First-principles data

DD-r2SCAN run on A-La2O3, chromium replacing lanthanum, M_tot = 3 μ_B at q = 0, M_tot = 4 μ_B at q = -1 (remark: one vibration describes it poorly; the host also self-traps holes; such barriers missed their lab check, and real ones can be far lower) finished: Marcus activation energy for hole capture by the defect in charge state -1 = 0.32 eV
DFT-HSE06 run on zincblende InP (space group F-43m), antisite phosphorus on the indium sublattice, M_tot = 0 μ_B at q = +2, M_tot = 1 μ_B at q = +1 (remark: such barriers missed their lab check, and real ones can be far lower) finished: electron capture barrier from Marcus theory (initial charge state +2) = 0.00 eV, classical hole trapping barrier from configuration-coordinate potential energy curves, defect charge +1 before capture = 0.10 eV, Marcus activation energy for hole capture by the defect in charge state +1 = 0.21 eV
HISS run on bixbyite In2O3 (space group Ia-3), Ga on In's site next to a vacancy of In, on the In site with 6 O neighbours at a mean 2.19 Å and the In site with 6 O neighbours at a mean 2.19 Å, net spin 0 μB at charge -1 and 1 μB at charge -2, in a metastable form at charge -1 (remark: a lower electronic state was found; one charge is never the lowest (negative U); one vibration describes it poorly; from an extrapolated curve; such barriers missed their lab check, and real ones can be far lower) finished: electron capture barrier from Marcus theory (initial charge state -1) = 0.65 eV
DFT-HSE06 run on diamond cubic Si, indium-zinc pair (In_Si–Zn_Si), M_tot = 1 μ_B at q = 0, M_tot = 0 μ_B at q = -1 (remark: other motions may carry the capture; such barriers missed their lab check, and real ones can be far lower) finished: Marcus activation energy for hole capture by the defect in charge state -1 = 0.23 eV
HISS run on cubic AlAs, aluminum vacancy, M_tot = 2 μ_B at q = -1, M_tot = 1 μ_B at q = -2 (remark: the spin is unsure; such barriers missed their lab check, and real ones can be far lower) finished: electron capture barrier from Marcus theory (initial charge state -1) = 0.36 eV, Marcus activation energy for hole capture by the defect in charge state -2 = 0.59 eV
DFT-HSE06 run on wurtzite ZnO (space group P63mc), As on O's site, net spin 1 μB at charge +2 and 2 μB at charge +1, in a metastable form at charge +2 (remark: one charge is never the lowest (negative U); a lower electronic state was found; such barriers missed their lab check, and real ones can be far lower) finished: electron capture barrier from Marcus theory (initial charge state +2) = 1.15 eV, classical hole trapping barrier from configuration-coordinate potential energy curves, defect charge +1 before capture = 0.02 eV, Marcus activation energy for hole capture by the defect in charge state +1 = 0.03 eV
DFT-HSE06 run on monoclinic HfO2 (space group P21/c), aluminum-aluminum pair (Al_Hf–Al_Hf), total spin moment of 1 μB in the -1 charge state and 0 μB in the -2 charge state, with a metastable structure in the -1 charge state (remark: one charge is never the lowest (negative U); from an extrapolated curve; such barriers missed their lab check, and real ones can be far lower) finished: electron capture barrier from Marcus theory (initial charge state -1) = 1.90 eV
DFT-r2SCAN run on 4H-SiC (space group P63mc), Si on C's site next to interstitial F, on the quasi-cubic site of C, net spin 1 μB at charge +2 and 0 μB at charge +1, in a metastable form at charge +1 (remark: one charge is never the lowest (negative U); the carrier changes its orbital on the way; one charge would lose its carrier to a band; such barriers missed their lab check, and real ones can be far lower) finished: electron capture barrier from Marcus theory (initial charge state +2) = 1.77 eV, classical hole trapping barrier from configuration-coordinate potential energy curves, defect charge +1 before capture = 0.16 eV, Marcus activation energy for hole capture by the defect in charge state +1 = 0.15 eV
HISS run on wurtzite GaN (space group P63mc), calcium-vacancy pair (Ca_Ga–V_Ga), M_tot = 0 μ_B at q = 0, M_tot = 1 μ_B at q = -1 (remark: a lower electronic state was found; such barriers missed their lab check, and real ones can be far lower) finished: electron capture barrier from Marcus theory (initial charge state 0) = 0.18 eV, Marcus activation energy for hole capture by the defect in charge state -1 = 0.20 eV
DD-r2SCAN run on cubic Y2O3 (space group Ia-3), nickel replacing yttrium, Y site, CN = 6 (O), d_avg = 2.28 Å, M = 1 μB (q = 0), 2 μB (q = -1) (remark: the carrier changes its orbital on the way; the host also self-traps holes; such barriers missed their lab check, and real ones can be far lower) finished: Marcus activation energy for hole capture by the defect in charge state -1 = 0.05 eV
DFT-r2SCAN run on alpha-quartz SiO2 (space group P3221), gallium-zirconium pair (Ga_Si–Zr_Si), total spin moment of 2 μB in the +1 charge state and 1 μB in the 0 charge state, with a metastable structure in the +1 charge state (remark: the same atoms are lower as another defect; one charge would lose its carrier to a band; depends on the cell's size; from an extrapolated curve; such barriers missed their lab check, and real ones can be far lower) finished: Marcus activation energy for hole capture by the defect in charge state 0 = 0.23 eV
DD-r2SCAN run on hafnon (HfSiO4), titanium replacing hafnium, M_tot = 1 μ_B at q = -1, M_tot = 2 μ_B at q = -2 (remark: the carrier changes its orbital on the way; such barriers missed their lab check, and real ones can be far lower) finished: electron capture barrier from Marcus theory (initial charge state -1) = 0.03 eV
HISS run on MgO (space group Fm-3m), mercury replacing magnesium, M_tot = 1 μ_B at q = +1, M_tot = 0 μ_B at q = 0 (remark: such barriers missed their lab check, and real ones can be far lower) finished: Marcus activation energy for hole capture by the defect in charge state 0 = 0.01 eV
DFT-r2SCAN run on wurtzite AlN, gallium-vacancy pair (Ga_Al–V_Al), M_tot = 2 μ_B at q = -1, M_tot = 1 μ_B at q = -2 (remark: such barriers missed their lab check, and real ones can be far lower) finished: Marcus activation energy for hole capture by the defect in charge state -2 = 0.97 eV
DFT-HSE06 run on HfZrO4 (space group Pc), Sr on Hf's site, net spin 1 μB at charge +1 and 0 μB at charge 0 (remark: the same atoms are lower as another defect; from an extrapolated curve; such barriers missed their lab check, and real ones can be far lower) finished: electron capture barrier from Marcus theory (initial charge state +1) = 2.44 eV
DD-r2SCAN run on wurtzite BeO (space group P63mc), oxygen vacancy, M_tot = 0 μ_B at q = +2, M_tot = 1 μ_B at q = +1 (remark: such barriers missed their lab check, and real ones can be far lower) finished: electron capture barrier from Marcus theory (initial charge state +2) = 2.34 eV, classical hole trapping barrier from configuration-coordinate potential energy curves, defect charge +1 before capture = 1.27 eV, Marcus activation energy for hole capture by the defect in charge state +1 = 1.17 eV
DFT-HSE06 run on InGaZnO4 (space group P2/m), Hf on In's site next to a vacancy of Ga, with its cations ordered, on the In site with 6 O neighbours at a mean 2.19 Å, net spin 2 μB at charge 0 and 1 μB at charge -1 (remark: one charge is never the lowest (negative U); such barriers missed their lab check, and real ones can be far lower) finished: electron capture barrier from Marcus theory (initial charge state 0) = 0.20 eV, Marcus activation energy for hole capture by the defect in charge state -1 = 0.00 eV
DFT-HSE06 run on C (space group Fd-3m), substitutional selenium impurity, M_tot = 1 μ_B at q = +1, M_tot = 0 μ_B at q = 0 (remark: such barriers missed their lab check, and real ones can be far lower) finished: electron capture barrier from Marcus theory (initial charge state +1) = 0.65 eV
DFT-HSE06 run on diamond-cubic Ge, arsenic–vacancy pair (As_Ge–V_Ge), M_tot = 0 μ_B at q = -1, M_tot = 1 μ_B at q = -2 (remark: the spin is unsure; depends on the cell's size; such barriers missed their lab check, and real ones can be far lower) finished: electron capture barrier from Marcus theory (initial charge state -1) = 0.41 eV
DFT-r2SCAN run on α-Al2O3, arsenic replacing aluminum, M_tot = 0 μ_B at q = 0, M_tot = 1 μ_B at q = -1 (remark: other motions may carry the capture; such barriers missed their lab check, and real ones can be far lower) finished: Marcus activation energy for hole capture by the defect in charge state -1 = 1.08 eV
DFT-HSE06 run on monoclinic ZrO2 (space group P21/c), interstitial N, net spin 1 μB at charge +2 and 0 μB at charge +1 (remark: the host also self-traps holes; such barriers missed their lab check, and real ones can be far lower) finished: Marcus activation energy for hole capture by the defect in charge state +1 = 0.01 eV
DFT-HSE06 run on α-quartz GeO2 (space group P3121), N on O's site, net spin 1 μB at charge +2 and 2 μB at charge +1, in a metastable form at charge +1 (remark: it has rearranged away from the named sites; the same atoms are lower as another defect; a lower electronic state was found; the carrier changes its orbital on the way; such barriers missed their lab check, and real ones can be far lower) finished: electron capture barrier from Marcus theory (initial charge state +2) = 0.14 eV, classical hole trapping barrier from configuration-coordinate potential energy curves, defect charge +1 before capture = 0.21 eV, Marcus activation energy for hole capture by the defect in charge state +1 = 0.09 eV
HISS run on zincblende GaP (space group F-43m), tin replacing phosphorus, M_tot = 1 μ_B at q = 0, M_tot = 0 μ_B at q = -1 (remark: such barriers missed their lab check, and real ones can be far lower) finished: electron capture barrier from Marcus theory (initial charge state 0) = 2.17 eV, Marcus activation energy for hole capture by the defect in charge state -1 = 0.13 eV
DFT-r2SCAN run on rutile TiO2, ruthenium replacing titanium, M_tot = 2 μ_B at q = +2, M_tot = 3 μ_B at q = +1 (remark: depends on the cell's size; from an extrapolated curve; such barriers missed their lab check, and real ones can be far lower) finished: electron capture barrier from Marcus theory (initial charge state +2) = 1.00 eV
HISS run on β-Ga2O3 (space group C2/m), Ir on Ga's site, on the Ga site with 6 O neighbours at a mean 2.00 Å, net spin 1 μB at charge +1 and 0 μB at charge 0 (remark: the host also self-traps holes; such barriers missed their lab check, and real ones can be far lower) finished: Marcus activation energy for hole capture by the defect in charge state 0 = 1.11 eV
DFT-HSE06 run on zincblende GaAs, fluorine replacing arsenic, M_tot = 0 μ_B at q = +2, M_tot = 1 μ_B at q = +1 (remark: one charge is never the lowest (negative U); other motions may carry the capture; such barriers missed their lab check, and real ones can be far lower) finished: electron capture barrier from Marcus theory (initial charge state +2) = 0.01 eV